We ran MACE-MPA-0 (machine-learned potential) on NbO₅Ta (space group P-1, triclinic) and found that its E_mix (ref. Nb₂O₅ and Ta₂O₅, both C2/c) is 0.471 meV per atom.